First-principles data

Compound, Symmetry, Method, Result
InGa6N4Sb3, Cm, HSE06, calculated E_g 0.00 eV
Cu2AlGaTe4, I-4, r2SCAN-L, direction-averaged hole mass m_h (harmonic mean) 0.246 mₑ